Task: estimate the binary-encounter-Bethe (BEB) theory on G0W0 levels//ωB97X-D3(BJ) result for gaseous ZrCl2(NEt2) (name: dichloro(diethylamido)zirconium) (remark: not checked against measurements).
Answer: electron-impact ionization rate coefficient (Maxwellian electrons, kT = 2 eV) 1e-15 m³/s, electron-impact ionization rate coefficient (Maxwellian electrons, kT = 3 eV) 6.7e-15 m³/s, electron-impact ionization rate coefficient (Maxwellian electrons, kT = 5 eV) 3.9e-14 m³/s and electron-impact ionization rate coefficient (Maxwellian electrons, kT = 10 eV) 1.9e-13 m³/s

Q: What does binary-encounter-Bethe (BEB) theory on G0W0 levels//ωB97X-D3(BJ) give for gaseous BH(OMe)2 (name: dimethoxyborane) (remark: not checked against measurements)?
A: The electron-impact ionization rate coefficient (Maxwellian electrons, kT = 2 eV) is 1.3e-16 m³/s, the electron-impact ionization rate coefficient (Maxwellian electrons, kT = 3 eV) is 1.4e-15 m³/s, the electron-impact ionization rate coefficient (Maxwellian electrons, kT = 5 eV) is 1.1e-14 m³/s and the electron-impact ionization rate coefficient (Maxwellian electrons, kT = 10 eV) is 6.7e-14 m³/s.

Q: What does binary-encounter-Bethe (BEB) theory on G0W0 levels//ωB97X-D3(BJ) give for gaseous SbBr2 (name: antimony dibromide) (remark: not checked against measurements)?
A: The electron-impact ionization rate coefficient (Maxwellian electrons, kT = 2 eV) is 6.9e-16 m³/s, the electron-impact ionization rate coefficient (Maxwellian electrons, kT = 3 eV) is 4.9e-15 m³/s, the electron-impact ionization rate coefficient (Maxwellian electrons, kT = 5 eV) is 2.7e-14 m³/s and the electron-impact ionization rate coefficient (Maxwellian electrons, kT = 10 eV) is 1.2e-13 m³/s.

Q: What does binary-encounter-Bethe (BEB) theory on G0W0 levels//ωB97X-D3(BJ) give for gaseous AuI2 (name: gold diiodide) (remark: not checked against measurements)?
A: The electron-impact ionization rate coefficient (Maxwellian electrons, kT = 2 eV) is 8.7e-16 m³/s, the electron-impact ionization rate coefficient (Maxwellian electrons, kT = 3 eV) is 6.2e-15 m³/s, the electron-impact ionization rate coefficient (Maxwellian electrons, kT = 5 eV) is 3.5e-14 m³/s and the electron-impact ionization rate coefficient (Maxwellian electrons, kT = 10 eV) is 1.5e-13 m³/s.

Q: What does binary-encounter-Bethe (BEB) theory on G0W0 levels//ωB97X-D3(BJ) give for gaseous V(NEtMe)3 (name: tris(ethylmethylamido)vanadium) (remark: not checked against measurements; G0W0's first level is far from the vertical ionization energy)?
A: The electron-impact ionization rate coefficient (Maxwellian electrons, kT = 2 eV) is 1.9e-15 m³/s, the electron-impact ionization rate coefficient (Maxwellian electrons, kT = 3 eV) is 1.1e-14 m³/s, the electron-impact ionization rate coefficient (Maxwellian electrons, kT = 5 eV) is 6.2e-14 m³/s and the electron-impact ionization rate coefficient (Maxwellian electrons, kT = 10 eV) is 2.9e-13 m³/s.

Task: estimate the binary-encounter-Bethe (BEB) theory on G0W0 levels//ωB97X-D3(BJ) result for gaseous Pt(MeCp)Me2(NH2) (name: amidodimethyl(methylcyclopentadienyl)platinum) (remark: not checked against measurements).
Answer: electron-impact ionization rate coefficient (Maxwellian electrons, kT = 2 eV) 1.5e-15 m³/s, electron-impact ionization rate coefficient (Maxwellian electrons, kT = 3 eV) 9.4e-15 m³/s, electron-impact ionization rate coefficient (Maxwellian electrons, kT = 5 eV) 5.2e-14 m³/s and electron-impact ionization rate coefficient (Maxwellian electrons, kT = 10 eV) 2.5e-13 m³/s

Q: What does binary-encounter-Bethe (BEB) theory on G0W0 levels//ωB97X-D3(BJ) give for gaseous Bi(NMe2)2 (name: bis(dimethylamido)bismuth) (remark: not checked against measurements)?
A: The electron-impact ionization rate coefficient (Maxwellian electrons, kT = 2 eV) is 1.7e-15 m³/s, the electron-impact ionization rate coefficient (Maxwellian electrons, kT = 3 eV) is 8.8e-15 m³/s, the electron-impact ionization rate coefficient (Maxwellian electrons, kT = 5 eV) is 4.3e-14 m³/s and the electron-impact ionization rate coefficient (Maxwellian electrons, kT = 10 eV) is 1.8e-13 m³/s.

Task: estimate the binary-encounter-Bethe (BEB) theory on G0W0 levels//ωB97X-D3(BJ) result for gaseous IrF5 (name: iridium pentafluoride) (remark: not checked against measurements).
Answer: electron-impact ionization rate coefficient (Maxwellian electrons, kT = 2 eV) 4e-17 m³/s, electron-impact ionization rate coefficient (Maxwellian electrons, kT = 3 eV) 5.8e-16 m³/s, electron-impact ionization rate coefficient (Maxwellian electrons, kT = 5 eV) 6.1e-15 m³/s and electron-impact ionization rate coefficient (Maxwellian electrons, kT = 10 eV) 4.7e-14 m³/s

Task: estimate the binary-encounter-Bethe (BEB) theory on G0W0 levels//ωB97X-D3(BJ) result for gaseous AuCl(CO) (name: carbonylchlorogold) (remark: not checked against measurements).
Answer: electron-impact ionization rate coefficient (Maxwellian electrons, kT = 2 eV) 2.9e-16 m³/s, electron-impact ionization rate coefficient (Maxwellian electrons, kT = 3 eV) 2.5e-15 m³/s, electron-impact ionization rate coefficient (Maxwellian electrons, kT = 5 eV) 1.6e-14 m³/s and electron-impact ionization rate coefficient (Maxwellian electrons, kT = 10 eV) 8.5e-14 m³/s

Q: What does binary-encounter-Bethe (BEB) theory on G0W0 levels//ωB97X-D3(BJ) give for gaseous CoCp(PF3) (name: (cyclopentadienyl)(trifluorophosphine)cobalt) (remark: not checked against measurements)?
A: The electron-impact ionization rate coefficient (Maxwellian electrons, kT = 2 eV) is 7.7e-16 m³/s, the electron-impact ionization rate coefficient (Maxwellian electrons, kT = 3 eV) is 4.8e-15 m³/s, the electron-impact ionization rate coefficient (Maxwellian electrons, kT = 5 eV) is 2.7e-14 m³/s and the electron-impact ionization rate coefficient (Maxwellian electrons, kT = 10 eV) is 1.4e-13 m³/s.

Q: What does binary-encounter-Bethe (BEB) theory on G0W0 levels//ωB97X-D3(BJ) give for gaseous SiMe(OMe)2 (name: dimethoxo(methyl)silicon) (remark: not checked against measurements)?
A: The electron-impact ionization rate coefficient (Maxwellian electrons, kT = 2 eV) is 4.7e-16 m³/s, the electron-impact ionization rate coefficient (Maxwellian electrons, kT = 3 eV) is 3.3e-15 m³/s, the electron-impact ionization rate coefficient (Maxwellian electrons, kT = 5 eV) is 2e-14 m³/s and the electron-impact ionization rate coefficient (Maxwellian electrons, kT = 10 eV) is 1.1e-13 m³/s.

Task: estimate the binary-encounter-Bethe (BEB) theory on G0W0 levels//ωB97X-D3(BJ) result for gaseous W(CO)4 (name: tetracarbonyltungsten) (remark: not checked against measurements).
Answer: electron-impact ionization rate coefficient (Maxwellian electrons, kT = 2 eV) 1e-15 m³/s, electron-impact ionization rate coefficient (Maxwellian electrons, kT = 3 eV) 5.8e-15 m³/s, electron-impact ionization rate coefficient (Maxwellian electrons, kT = 5 eV) 2.9e-14 m³/s and electron-impact ionization rate coefficient (Maxwellian electrons, kT = 10 eV) 1.3e-13 m³/s

Q: What does binary-encounter-Bethe (BEB) theory on G0W0 levels//ωB97X-D3(BJ) give for gaseous SiFBr (name: bromofluorosilylene) (remark: not checked against measurements)?
A: The electron-impact ionization rate coefficient (Maxwellian electrons, kT = 2 eV) is 2.4e-16 m³/s, the electron-impact ionization rate coefficient (Maxwellian electrons, kT = 3 eV) is 2e-15 m³/s, the electron-impact ionization rate coefficient (Maxwellian electrons, kT = 5 eV) is 1.3e-14 m³/s and the electron-impact ionization rate coefficient (Maxwellian electrons, kT = 10 eV) is 6.3e-14 m³/s.

Task: estimate the binary-encounter-Bethe (BEB) theory on G0W0 levels//ωB97X-D3(BJ) result for gaseous SiBr(NMe2)3 (name: bromotris(dimethylamino)silane) (remark: not checked against measurements).
Answer: electron-impact ionization rate coefficient (Maxwellian electrons, kT = 2 eV) 1.1e-15 m³/s, electron-impact ionization rate coefficient (Maxwellian electrons, kT = 3 eV) 8.1e-15 m³/s, electron-impact ionization rate coefficient (Maxwellian electrons, kT = 5 eV) 4.8e-14 m³/s and electron-impact ionization rate coefficient (Maxwellian electrons, kT = 10 eV) 2.4e-13 m³/s

Q: What does binary-encounter-Bethe (BEB) theory on G0W0 levels//ωB97X-D3(BJ) give for gaseous PbOCl (name: chlorooxolead) (remark: not checked against measurements; too low, as an outer core shell is left out)?
A: The electron-impact ionization rate coefficient (Maxwellian electrons, kT = 2 eV) is 2.5e-16 m³/s, the electron-impact ionization rate coefficient (Maxwellian electrons, kT = 3 eV) is 2.2e-15 m³/s, the electron-impact ionization rate coefficient (Maxwellian electrons, kT = 5 eV) is 1.4e-14 m³/s and the electron-impact ionization rate coefficient (Maxwellian electrons, kT = 10 eV) is 7e-14 m³/s.

Task: estimate the binary-encounter-Bethe (BEB) theory on G0W0 levels//ωB97X-D3(BJ) result for gaseous V(NEtMe)4 (name: tetrakis(ethylmethylamido)vanadium) (remark: not checked against measurements).
Answer: electron-impact ionization rate coefficient (Maxwellian electrons, kT = 2 eV) 2.2e-15 m³/s, electron-impact ionization rate coefficient (Maxwellian electrons, kT = 3 eV) 1.4e-14 m³/s, electron-impact ionization rate coefficient (Maxwellian electrons, kT = 5 eV) 7.8e-14 m³/s and electron-impact ionization rate coefficient (Maxwellian electrons, kT = 10 eV) 3.8e-13 m³/s

Task: estimate the binary-encounter-Bethe (BEB) theory on G0W0 levels//ωB97X-D3(BJ) result for gaseous SiH2Br (name: bromosilyl radical) (remark: not checked against measurements).
Answer: electron-impact ionization rate coefficient (Maxwellian electrons, kT = 2 eV) 3.4e-16 m³/s, electron-impact ionization rate coefficient (Maxwellian electrons, kT = 3 eV) 2.6e-15 m³/s, electron-impact ionization rate coefficient (Maxwellian electrons, kT = 5 eV) 1.6e-14 m³/s and electron-impact ionization rate coefficient (Maxwellian electrons, kT = 10 eV) 7.2e-14 m³/s

Task: estimate the binary-encounter-Bethe (BEB) theory on Hartree-Fock orbitals with an ωB97M-V threshold result for gaseous NiI (name: nickel monoiodide) (remark: not checked against measurements; its ionization threshold is unsure).
Answer: electron-impact ionization rate coefficient (Maxwellian electrons, kT = 2 eV) 7.6e-16 m³/s and electron-impact ionization rate coefficient (Maxwellian electrons, kT = 3 eV) 4.5e-15 m³/s

Q: What does binary-encounter-Bethe (BEB) theory on G0W0 levels//ωB97X-D3(BJ) give for gaseous GeH2(OH2) (name: aquadihydridogermanium) (remark: not checked against measurements)?
A: The electron-impact ionization rate coefficient (Maxwellian electrons, kT = 2 eV) is 6.2e-16 m³/s, the electron-impact ionization rate coefficient (Maxwellian electrons, kT = 3 eV) is 3.6e-15 m³/s, the electron-impact ionization rate coefficient (Maxwellian electrons, kT = 5 eV) is 1.8e-14 m³/s and the electron-impact ionization rate coefficient (Maxwellian electrons, kT = 10 eV) is 7.1e-14 m³/s.

Q: What does binary-encounter-Bethe (BEB) theory on G0W0 levels//ωB97X-D3(BJ) give for gaseous Al2Cl6 (name: aluminium trichloride dimer) (remark: not checked against measurements)?
A: The electron-impact ionization rate coefficient (Maxwellian electrons, kT = 2 eV) is 3e-16 m³/s, the electron-impact ionization rate coefficient (Maxwellian electrons, kT = 3 eV) is 3.4e-15 m³/s, the electron-impact ionization rate coefficient (Maxwellian electrons, kT = 5 eV) is 2.8e-14 m³/s and the electron-impact ionization rate coefficient (Maxwellian electrons, kT = 10 eV) is 1.6e-13 m³/s.

Q: What does binary-encounter-Bethe (BEB) theory on Hartree-Fock orbitals with an ωB97M-V threshold give for gaseous RuClBr (name: bromochlororuthenium) (remark: not checked against measurements)?
A: The electron-impact ionization rate coefficient (Maxwellian electrons, kT = 2 eV) is 2.7e-16 m³/s.

Task: estimate the binary-encounter-Bethe (BEB) theory on Hartree-Fock orbitals with an ωB97M-V threshold result for gaseous ReBr5 (name: rhenium pentabromide) (remark: not checked against measurements; its ionization threshold is unsure).
Answer: electron-impact ionization rate coefficient (Maxwellian electrons, kT = 2 eV) 6.8e-16 m³/s and electron-impact ionization rate coefficient (Maxwellian electrons, kT = 3 eV) 5.6e-15 m³/s

Q: What does binary-encounter-Bethe (BEB) theory on G0W0 levels//ωB97X-D3(BJ) give for gaseous HfPh(OMe)3 (name: trimethoxo(phenyl)hafnium) (remark: not checked against measurements)?
A: The electron-impact ionization rate coefficient (Maxwellian electrons, kT = 2 eV) is 1.2e-15 m³/s, the electron-impact ionization rate coefficient (Maxwellian electrons, kT = 3 eV) is 8.4e-15 m³/s, the electron-impact ionization rate coefficient (Maxwellian electrons, kT = 5 eV) is 5e-14 m³/s and the electron-impact ionization rate coefficient (Maxwellian electrons, kT = 10 eV) is 2.4e-13 m³/s.

Q: What does binary-encounter-Bethe (BEB) theory on G0W0 levels//ωB97X-D3(BJ) give for gaseous Ti(OMe)4(NHMe2) (name: (dimethylamine)tetramethoxotitanium) (remark: not checked against measurements)?
A: The electron-impact ionization rate coefficient (Maxwellian electrons, kT = 2 eV) is 7.7e-16 m³/s, the electron-impact ionization rate coefficient (Maxwellian electrons, kT = 3 eV) is 6.3e-15 m³/s, the electron-impact ionization rate coefficient (Maxwellian electrons, kT = 5 eV) is 4.1e-14 m³/s and the electron-impact ionization rate coefficient (Maxwellian electrons, kT = 10 eV) is 2.2e-13 m³/s.

Q: What does binary-encounter-Bethe (BEB) theory on G0W0 levels//ωB97X-D3(BJ) give for gaseous TiS (name: titanium monosulfide) (remark: not checked against measurements)?
A: The electron-impact ionization rate coefficient (Maxwellian electrons, kT = 2 eV) is 1.2e-15 m³/s, the electron-impact ionization rate coefficient (Maxwellian electrons, kT = 3 eV) is 6.5e-15 m³/s, the electron-impact ionization rate coefficient (Maxwellian electrons, kT = 5 eV) is 2.8e-14 m³/s and the electron-impact ionization rate coefficient (Maxwellian electrons, kT = 10 eV) is 1e-13 m³/s.

Q: What does binary-encounter-Bethe (BEB) theory on G0W0 levels//ωB97X-D3(BJ) give for gaseous InF3(OMe2) (name: (dimethyl ether)trifluoroindium) (remark: not checked against measurements)?
A: The electron-impact ionization rate coefficient (Maxwellian electrons, kT = 2 eV) is 8.1e-17 m³/s, the electron-impact ionization rate coefficient (Maxwellian electrons, kT = 3 eV) is 1.1e-15 m³/s, the electron-impact ionization rate coefficient (Maxwellian electrons, kT = 5 eV) is 1e-14 m³/s and the electron-impact ionization rate coefficient (Maxwellian electrons, kT = 10 eV) is 7.2e-14 m³/s.

Task: estimate the binary-encounter-Bethe (BEB) theory on G0W0 levels//ωB97X-D3(BJ) result for gaseous RuF(NH2) (name: amidofluororuthenium) (remark: not checked against measurements).
Answer: electron-impact ionization rate coefficient (Maxwellian electrons, kT = 2 eV) 3.3e-16 m³/s, electron-impact ionization rate coefficient (Maxwellian electrons, kT = 3 eV) 2.4e-15 m³/s, electron-impact ionization rate coefficient (Maxwellian electrons, kT = 5 eV) 1.4e-14 m³/s and electron-impact ionization rate coefficient (Maxwellian electrons, kT = 10 eV) 7e-14 m³/s

Task: estimate the binary-encounter-Bethe (BEB) theory on G0W0 levels//ωB97X-D3(BJ) result for gaseous CuCl(NMe3) (name: chloro(trimethylamine)copper) (remark: not checked against measurements).
Answer: electron-impact ionization rate coefficient (Maxwellian electrons, kT = 2 eV) 5.2e-16 m³/s, electron-impact ionization rate coefficient (Maxwellian electrons, kT = 3 eV) 3.7e-15 m³/s, electron-impact ionization rate coefficient (Maxwellian electrons, kT = 5 eV) 2.2e-14 m³/s and electron-impact ionization rate coefficient (Maxwellian electrons, kT = 10 eV) 1.1e-13 m³/s

Task: estimate the binary-encounter-Bethe (BEB) theory on G0W0 levels//ωB97X-D3(BJ) result for gaseous PbI3 (name: lead triiodide) (remark: not checked against measurements; too low, as an outer core shell is left out).
Answer: electron-impact ionization rate coefficient (Maxwellian electrons, kT = 2 eV) 1.4e-15 m³/s, electron-impact ionization rate coefficient (Maxwellian electrons, kT = 3 eV) 9.5e-15 m³/s, electron-impact ionization rate coefficient (Maxwellian electrons, kT = 5 eV) 5e-14 m³/s and electron-impact ionization rate coefficient (Maxwellian electrons, kT = 10 eV) 2.1e-13 m³/s

Q: What does binary-encounter-Bethe (BEB) theory on G0W0 levels//ωB97X-D3(BJ) give for gaseous Rh(acac)(chd) (name: (acetylacetonato)(1,3-cyclohexadiene)rhodium) (remark: not checked against measurements)?
A: The electron-impact ionization rate coefficient (Maxwellian electrons, kT = 2 eV) is 2e-15 m³/s, the electron-impact ionization rate coefficient (Maxwellian electrons, kT = 3 eV) is 1.2e-14 m³/s, the electron-impact ionization rate coefficient (Maxwellian electrons, kT = 5 eV) is 6.4e-14 m³/s and the electron-impact ionization rate coefficient (Maxwellian electrons, kT = 10 eV) is 2.9e-13 m³/s.

Q: What does binary-encounter-Bethe (BEB) theory on G0W0 levels//ωB97X-D3(BJ) give for gaseous MoI5 (name: molybdenum pentaiodide) (remark: not checked against measurements)?
A: The electron-impact ionization rate coefficient (Maxwellian electrons, kT = 2 eV) is 2.5e-15 m³/s, the electron-impact ionization rate coefficient (Maxwellian electrons, kT = 3 eV) is 1.6e-14 m³/s, the electron-impact ionization rate coefficient (Maxwellian electrons, kT = 5 eV) is 8.2e-14 m³/s and the electron-impact ionization rate coefficient (Maxwellian electrons, kT = 10 eV) is 3.3e-13 m³/s.

Task: estimate the binary-encounter-Bethe (BEB) theory on G0W0 levels//ωB97X-D3(BJ) result for gaseous InF2Br (name: bromodifluoroindium) (remark: not checked against measurements).
Answer: electron-impact ionization rate coefficient (Maxwellian electrons, kT = 2 eV) 1.2e-16 m³/s, electron-impact ionization rate coefficient (Maxwellian electrons, kT = 3 eV) 1.3e-15 m³/s, electron-impact ionization rate coefficient (Maxwellian electrons, kT = 5 eV) 9.9e-15 m³/s and electron-impact ionization rate coefficient (Maxwellian electrons, kT = 10 eV) 5.8e-14 m³/s